Relaxed structures from a DFT study of these cases, among others:
- a bilayer of HfSSe (S-Hf-Se from the bottom) on HfS2 in AbC AbC stacking; sites lettered from the bottom, anions in capitals, strained to a common lattice
- a bilayer of HfSSe (S-Hf-Se from the bottom) on HfS2 in AbC BcA stacking; sites lettered from the bottom, anions in capitals, strained to a common lattice
- a bilayer of HfSSe (S-Hf-Se from the bottom) on HfS2 midway between AbC AbC and AbC BcA stacking; sites lettered from the bottom, anions in capitals, strained to a common lattice
- a bilayer of HfSSe (S-Hf-Se from the bottom) on HfS2 in AbC CaB stacking; sites lettered from the bottom, anions in capitals, strained to a common lattice
- a bilayer of HfSSe (S-Hf-Se from the bottom) on HfS2 sliding from AbC AbC to AbC BcA stacking; sites lettered from the bottom, anions in capitals, strained to a common lattice
- a bilayer of HfSSe (S-Hf-Se from the bottom) on HfS2 with its upper layer shifted 1/6 of the cell's long diagonal from AbC CaB stacking; sites lettered from the bottom, anions in capitals, strained to a common lattice
- a bilayer of HfSSe (S-Hf-Se from the bottom) on HfS2 with its upper layer shifted 5/12 of the cell's long diagonal from AbC CaB stacking; sites lettered from the bottom, anions in capitals, strained to a common lattice
- a bilayer of HfSSe (S-Hf-Se from the bottom) on HfS2 with its upper layer shifted 7/12 of the cell's long diagonal from AbC CaB stacking; sites lettered from the bottom, anions in capitals, strained to a common lattice

They can include metastable forms, forms that only their symmetry keeps from distorting, and reference structures, such as a clean host or a free molecule. Many lattices were held, and may come from another functional.

A free-standing sheet (1 Hf, 1 S and 1 Se atoms), relaxed in r2SCAN+rVV10:
3
Lattice="3.2152 -1.8434 0 3.2152 1.8434 0 0 0 17" pbc="T T F"
S 0.003 0 7.009
Hf 2.143 0 8.389
Se 4.284 0 9.991

A free-standing sheet (1 Hf, 1 S and 1 Se atoms), relaxed in r2SCAN+rVV10:
3
Lattice="3.1662 -1.828 0 3.1662 1.828 0 0 0 17" pbc="T T F"
S 0 0 6.989
Hf 2.111 0 8.39
Se 4.222 0 10.01

A free-standing sheet (2 Hf, 3 S and 1 Se atoms), relaxed in r2SCAN+rVV10:
6
Lattice="3.1662 -1.828 0 3.1662 1.828 0 0 0 24" pbc="T T F"
S 0 0 7.269
Hf 2.111 0 8.694
S 4.222 0 10.118
S 4.222 0 13.711
Hf 0 0 15.111
Se 2.111 0 16.731

A free-standing sheet (2 Hf, 3 S and 1 Se atoms), relaxed in r2SCAN+rVV10 with the layers' lateral shift held:
6
Lattice="3.1662 -1.828 0 3.1662 1.828 0 0 0 24" pbc="T T F"
S 0.001 0 7.386
Hf 2.113 0 8.812
S 4.218 0 10.236
S 5.28 0 13.593
Hf 1.054 0 14.994
Se 3.165 0 16.614

A free-standing sheet (2 Hf, 3 S and 1 Se atoms), relaxed in r2SCAN+rVV10:
6
Lattice="3.1662 -1.828 0 3.1662 1.828 0 0 0 24" pbc="T T F"
S 0 0 7.55
Hf 2.111 0 8.976
S 4.222 0 10.401
S 0 0 13.428
Hf 2.111 0 14.83
Se 4.222 0 16.45

A free-standing sheet (2 Hf, 3 S and 1 Se atoms), relaxed in r2SCAN+rVV10 with the layers' lateral shift held:
6
Lattice="3.1662 -1.828 0 3.1662 1.828 0 0 0 24" pbc="T T F"
S 6.331 0 7.517
Hf 2.11 0 8.942
S 4.223 0 10.367
S 0.526 0 13.462
Hf 2.639 0 14.863
Se 4.751 0 16.483

A free-standing sheet (2 Hf, 3 S and 1 Se atoms), relaxed in r2SCAN+rVV10 with the layers' lateral shift held:
6
Lattice="3.1662 -1.828 0 3.1662 1.828 0 0 0 24" pbc="T T F"
S -0.001 0 7.478
Hf 2.111 0 8.903
S 4.222 0 10.328
S 1.055 0 13.501
Hf 3.166 0 14.902
Se 5.278 0 16.522

A free-standing sheet (2 Hf, 3 S and 1 Se atoms), relaxed in r2SCAN+rVV10 with the layers' lateral shift held:
6
Lattice="3.1662 -1.828 0 3.1662 1.828 0 0 0 24" pbc="T T F"
S 0 0 7.474
Hf 2.111 0 8.899
S 4.221 0 10.324
S 1.584 0 13.506
Hf 3.693 0 14.907
Se 5.805 0 16.526

A free-standing sheet (2 Hf, 3 S and 1 Se atoms), relaxed in r2SCAN+rVV10:
6
Lattice="3.1662 -1.828 0 3.1662 1.828 0 0 0 24" pbc="T T F"
S 0 0 7.489
Hf 2.111 0 8.914
S 4.222 0 10.339
S 2.111 0 13.491
Hf 4.222 0 14.892
Se 0 0 16.511

A free-standing sheet (2 Hf, 3 S and 1 Se atoms), relaxed in r2SCAN+rVV10 with the layers' lateral shift held:
6
Lattice="3.1662 -1.828 0 3.1662 1.828 0 0 0 24" pbc="T T F"
S 6.332 0 7.372
Hf 2.109 0 8.798
S 4.224 0 10.222
S 3.163 0 13.607
Hf 5.279 0 15.008
Se 1.057 0 16.628

A free-standing sheet (1 Hf, 1 S and 1 Se atoms), relaxed in rev-vdW-DF2:
3
Lattice="3.1567 -1.8225 0 3.1567 1.8225 0 0 0 17" pbc="T T F"
S 0 0 6.97
Hf 2.104 0 8.384
Se 4.209 0 10.029

A free-standing sheet (2 Hf, 3 S and 1 Se atoms), relaxed in rev-vdW-DF2:
6
Lattice="3.1567 -1.8225 0 3.1567 1.8225 0 0 0 24" pbc="T T F"
S 0 0 7.285
Hf 2.104 0 8.726
S 4.209 0 10.167
S 4.209 0 13.657
Hf 0 0 15.07
Se 2.104 0 16.715

A free-standing sheet (2 Hf, 3 S and 1 Se atoms), relaxed in rev-vdW-DF2 with the layers' lateral shift held:
6
Lattice="3.1567 -1.8225 0 3.1567 1.8225 0 0 0 24" pbc="T T F"
S 0.001 0 7.393
Hf 2.107 0 8.834
S 4.205 0 10.276
S 5.265 0 13.548
Hf 1.05 0 14.962
Se 3.155 0 16.608

A free-standing sheet (2 Hf, 3 S and 1 Se atoms), relaxed in rev-vdW-DF2:
6
Lattice="3.1567 -1.8225 0 3.1567 1.8225 0 0 0 24" pbc="T T F"
S 0 0 7.555
Hf 2.104 0 8.996
S 4.209 0 10.439
S 0 0 13.385
Hf 2.104 0 14.801
Se 4.209 0 16.446

A free-standing sheet (2 Hf, 3 S and 1 Se atoms), relaxed in rev-vdW-DF2 with the layers' lateral shift held:
6
Lattice="3.1567 -1.8225 0 3.1567 1.8225 0 0 0 24" pbc="T T F"
S 6.312 0 7.52
Hf 2.104 0 8.961
S 4.211 0 10.404
S 0.524 0 13.42
Hf 2.631 0 14.835
Se 4.737 0 16.48

A free-standing sheet (2 Hf, 3 S and 1 Se atoms), relaxed in rev-vdW-DF2 with the layers' lateral shift held:
6
Lattice="3.1567 -1.8225 0 3.1567 1.8225 0 0 0 24" pbc="T T F"
S 6.313 0 7.477
Hf 2.104 0 8.918
S 4.21 0 10.36
S 1.051 0 13.463
Hf 3.156 0 14.878
Se 5.262 0 16.523

A free-standing sheet (2 Hf, 3 S and 1 Se atoms), relaxed in rev-vdW-DF2 with the layers' lateral shift held:
6
Lattice="3.1567 -1.8225 0 3.1567 1.8225 0 0 0 24" pbc="T T F"
S 0 0 7.471
Hf 2.105 0 8.912
S 4.208 0 10.354
S 1.579 0 13.47
Hf 3.682 0 14.884
Se 5.787 0 16.529

A free-standing sheet (2 Hf, 3 S and 1 Se atoms), relaxed in rev-vdW-DF2:
6
Lattice="3.1567 -1.8225 0 3.1567 1.8225 0 0 0 24" pbc="T T F"
S 0 0 7.482
Hf 2.104 0 8.923
S 4.209 0 10.366
S 2.104 0 13.458
Hf 4.209 0 14.873
Se 0 0 16.518

A free-standing sheet (2 Hf, 3 S and 1 Se atoms), relaxed in rev-vdW-DF2 with the layers' lateral shift held:
6
Lattice="3.1567 -1.8225 0 3.1567 1.8225 0 0 0 24" pbc="T T F"
S 0 0 7.376
Hf 2.102 0 8.818
S 4.212 0 10.259
S 3.154 0 13.565
Hf 5.263 0 14.979
Se 1.053 0 16.624

A free-standing sheet (1 Hf, 1 S and 1 Se atoms), relaxed in optB86b-vdW:
3
Lattice="3.1524 -1.82 0 3.1524 1.82 0 0 0 17" pbc="T T F"
S 0 0 6.968
Hf 2.102 0 8.385
Se 4.203 0 10.031

A free-standing sheet (2 Hf, 3 S and 1 Se atoms), relaxed in optB86b-vdW:
6
Lattice="3.1524 -1.82 0 3.1524 1.82 0 0 0 24" pbc="T T F"
S 0 0 7.279
Hf 2.102 0 8.722
S 4.203 0 10.165
S 4.203 0 13.659
Hf 0 0 15.075
Se 2.102 0 16.721

A free-standing sheet (2 Hf, 3 S and 1 Se atoms), relaxed in optB86b-vdW with the layers' lateral shift held:
6
Lattice="3.1524 -1.82 0 3.1524 1.82 0 0 0 24" pbc="T T F"
S 0.001 0 7.386
Hf 2.104 0 8.829
S 4.2 0 10.273
S 5.257 0 13.551
Hf 1.049 0 14.968
Se 3.151 0 16.615

A free-standing sheet (2 Hf, 3 S and 1 Se atoms), relaxed in optB86b-vdW:
6
Lattice="3.1524 -1.82 0 3.1524 1.82 0 0 0 24" pbc="T T F"
S 0 0 7.547
Hf 2.102 0 8.99
S 4.203 0 10.435
S 0 0 13.389
Hf 2.102 0 14.807
Se 4.203 0 16.454

A free-standing sheet (2 Hf, 3 S and 1 Se atoms), relaxed in optB86b-vdW with the layers' lateral shift held:
6
Lattice="3.1524 -1.82 0 3.1524 1.82 0 0 0 24" pbc="T T F"
S 6.304 0 7.513
Hf 2.101 0 8.956
S 4.205 0 10.401
S 0.524 0 13.423
Hf 2.627 0 14.841
Se 4.73 0 16.488

A free-standing sheet (2 Hf, 3 S and 1 Se atoms), relaxed in optB86b-vdW with the layers' lateral shift held:
6
Lattice="3.1524 -1.82 0 3.1524 1.82 0 0 0 24" pbc="T T F"
S 6.304 0 7.469
Hf 2.102 0 8.913
S 4.204 0 10.357
S 1.05 0 13.467
Hf 3.152 0 14.884
Se 5.255 0 16.531

A free-standing sheet (2 Hf, 3 S and 1 Se atoms), relaxed in optB86b-vdW with the layers' lateral shift held:
6
Lattice="3.1524 -1.82 0 3.1524 1.82 0 0 0 24" pbc="T T F"
S 0 0 7.464
Hf 2.102 0 8.907
S 4.203 0 10.351
S 1.577 0 13.473
Hf 3.677 0 14.89
Se 5.779 0 16.536

A free-standing sheet (2 Hf, 3 S and 1 Se atoms), relaxed in optB86b-vdW:
6
Lattice="3.1524 -1.82 0 3.1524 1.82 0 0 0 24" pbc="T T F"
S 0 0 7.475
Hf 2.102 0 8.918
S 4.203 0 10.363
S 2.102 0 13.462
Hf 4.203 0 14.879
Se 0 0 16.525

A free-standing sheet (2 Hf, 3 S and 1 Se atoms), relaxed in optB86b-vdW with the layers' lateral shift held:
6
Lattice="3.1524 -1.82 0 3.1524 1.82 0 0 0 24" pbc="T T F"
S 0 0 7.371
Hf 2.099 0 8.814
S 4.206 0 10.257
S 3.15 0 13.567
Hf 5.256 0 14.983
Se 1.052 0 16.63

A free-standing sheet (1 Hf, 1 S and 1 Se atoms), relaxed in LDA:
3
Lattice="3.1096 -1.7953 0 3.1096 1.7953 0 0 0 17" pbc="T T F"
S 0 0 6.984
Hf 2.073 0 8.385
Se 4.146 0 10.015

A free-standing sheet (2 Hf, 3 S and 1 Se atoms), relaxed in LDA:
6
Lattice="3.1096 -1.7953 0 3.1096 1.7953 0 0 0 24" pbc="T T F"
S 0 0 7.368
Hf 2.073 0 8.798
S 4.146 0 10.23
S 4.146 0 13.6
Hf 0 0 15.003
Se 2.073 0 16.632

A free-standing sheet (2 Hf, 3 S and 1 Se atoms), relaxed in LDA with the layers' lateral shift held:
6
Lattice="3.1096 -1.7953 0 3.1096 1.7953 0 0 0 24" pbc="T T F"
S 0 0 7.48
Hf 2.075 0 8.91
S 4.144 0 10.343
S 5.185 0 13.487
Hf 1.035 0 14.89
Se 3.109 0 16.52

A free-standing sheet (2 Hf, 3 S and 1 Se atoms), relaxed in LDA:
6
Lattice="3.1096 -1.7953 0 3.1096 1.7953 0 0 0 24" pbc="T T F"
S 0 0 7.65
Hf 2.073 0 9.08
S 4.146 0 10.515
S 0 0 13.314
Hf 2.073 0 14.721
Se 4.146 0 16.35

A free-standing sheet (2 Hf, 3 S and 1 Se atoms), relaxed in LDA with the layers' lateral shift held:
6
Lattice="3.1096 -1.7953 0 3.1096 1.7953 0 0 0 24" pbc="T T F"
S 6.218 0 7.613
Hf 2.073 0 9.043
S 4.148 0 10.477
S 0.517 0 13.352
Hf 2.591 0 14.758
Se 4.666 0 16.387

A free-standing sheet (2 Hf, 3 S and 1 Se atoms), relaxed in LDA with the layers' lateral shift held:
6
Lattice="3.1096 -1.7953 0 3.1096 1.7953 0 0 0 24" pbc="T T F"
S 6.218 0 7.562
Hf 2.073 0 8.992
S 4.147 0 10.425
S 1.036 0 13.404
Hf 3.109 0 14.809
Se 5.184 0 16.438

A free-standing sheet (2 Hf, 3 S and 1 Se atoms), relaxed in LDA with the layers' lateral shift held:
6
Lattice="3.1096 -1.7953 0 3.1096 1.7953 0 0 0 24" pbc="T T F"
S 0 0 7.549
Hf 2.073 0 8.979
S 4.146 0 10.412
S 1.555 0 13.418
Hf 3.627 0 14.822
Se 5.701 0 16.451

A free-standing sheet (2 Hf, 3 S and 1 Se atoms), relaxed in LDA:
6
Lattice="3.1096 -1.7953 0 3.1096 1.7953 0 0 0 24" pbc="T T F"
S 0 0 7.557
Hf 2.073 0 8.987
S 4.146 0 10.42
S 2.073 0 13.41
Hf 4.146 0 14.814
Se 0 0 16.443

A free-standing sheet (2 Hf, 3 S and 1 Se atoms), relaxed in LDA with the layers' lateral shift held:
6
Lattice="3.1096 -1.7953 0 3.1096 1.7953 0 0 0 24" pbc="T T F"
S 0 0 7.457
Hf 2.072 0 8.887
S 4.147 0 10.319
S 3.108 0 13.51
Hf 5.183 0 14.914
Se 1.037 0 16.543

A free-standing sheet (2 Hf, 3 S and 1 Se atoms), relaxed in r2SCAN+rVV10 with the layers' lateral shift held:
6
Lattice="3.1662 -1.828 0 3.1662 1.828 0 0 0 24" pbc="T T F"
S 3.166 1.826 7.437
Hf 2.111 -0.001 8.862
S 4.222 0.003 10.287
S 1.055 0.454 13.542
Hf 3.166 0.458 14.943
Se 5.277 0.459 16.563
